Computed values

* interstitial H in amorphous In2O3 (in cells of 150 atoms), S2 (150-atom structural model): r2SCAN + transition-state theory (remark: a learned potential made the glass; not checked against measurements) H/D diffusivity ratio, DH/DD, at 100 °C 1.5, H/D diffusivity ratio, DH/DD, at 200 °C 1.4, H/D diffusivity ratio, DH/DD, at 300 °C 1.4, H/D diffusivity ratio, DH/DD, at 400 °C 1.3